Within mBEEF, tetragonal HfFeGe (hafnium iron germanide) (I4/mmm, no. 139) is found to have a DOS near E$_F$ (about ±0.2 eV) of 0.446 states/eV per atom, a spin polarization P close to the Fermi level of 11.33 % and a largest on-site spin moment of 1.967 μB.

Within r²SCAN, tetragonal intermetallic Ag$_{12}$CuIn$_3$ (P4/mmm, no. 123) (remark: doubtful) is found to have a DOS near E$_F$ (about ±0.4 eV) of 0.296 states/eV per atom.